DFT results

Calculations on As on Se's site in Zn2Al2Se5 (P21) with r2SCAN, against HSE06's band edges yield an acceptor charge transition level referenced to the VBM of 0.51 eV, a depth ΔE of the deepest defect level from the closer of E$_c$ and E$_v$ of 0.51 eV, a defect luminescence band maximum of 2.01 eV and a defect capture barrier E$_b$ (classical) of 2.52 eV. With r2SCAN, against HSE06's band edges, we obtain for Ca on Y's site in Y2ScIrO6 (P21/c) an acceptor charge transition level referenced to the VBM of 0.68 eV, a depth ΔE of the deepest defect level from the closer of E$_c$ and E$_v$ of 0.68 eV, an acceptor-related emission peak energy of 2.35 eV and a defect capture barrier E$_b$ (classical) of 2.10 eV. Calculations on a cadmium substitutional on indium in BeIn$_2$S$_4$ (No. 82) with r2SCAN+rVV10, against HSE06's band edges yield an acceptor charge transition level referenced to the VBM of 0.62 eV, a depth ΔE of the deepest defect level from the closer of E$_c$ and E$_v$ of 0.62 eV, an acceptor-related emission peak energy of 1.86 eV and a defect capture barrier E$_b$ (classical) of 1.94 eV. With r2SCAN+rVV10, against HSE06's band edges, we obtain for Li vacancy in Li3InSe2Cl2 (P-4m2) an acceptor charge transition level referenced to the VBM of 1.01 eV and a depth ΔE of the deepest defect level from the closer of E$_c$ and E$_v$ of 1.01 eV. Calculations on a calcium substitutional on yttrium in Y$_3$ZnPO$_3$F$_2$ (No. 166) with a hydrogen-like model (on r2SCAN's band mass) (remark: a hydrogen-like estimate) yield an acceptor charge transition level referenced to the VBM of 0.04 eV and a depth ΔE of the deepest defect level from the closer of E$_c$ and E$_v$ of 0.04 eV. With r2SCAN+rVV10, against HSE06's band edges, we obtain for a phosphorus substitutional on sulfur in Zn$_3$BeS$_4$ (No. 121) an acceptor charge transition level referenced to the VBM of 1.13 eV, a depth ΔE of the deepest defect level from the closer of E$_c$ and E$_v$ of 1.13 eV, an acceptor-related emission peak energy of 2.57 eV and a defect capture barrier E$_b$ (classical) of 4.68 eV. Calculations on a lithium substitutional on calcium in Na$_3$Ca$_{12}$Bi$_4$Se$_3$Br$_9$ (No. 223) with r2SCAN, against HSE06's band edges yield an acceptor charge transition level referenced to the VBM of 0.33 eV, a depth ΔE of the deepest defect level from the closer of E$_c$ and E$_v$ of 0.33 eV, a defect luminescence band maximum of 1.56 eV and a defect capture barrier E$_b$ (classical) of 1.41 eV. With r2SCAN+rVV10, against HSE06's band edges, we obtain for an antimony substitutional on tellurium in MgCdZn$_2$Te$_4$ (No. 82) an acceptor charge transition level referenced to the VBM of 0.69 eV, a depth ΔE of the deepest defect level from the closer of E$_c$ and E$_v$ of 0.69 eV, an acceptor-related emission peak energy of 1.40 eV and a defect capture barrier E$_b$ (classical) of 2.15 eV.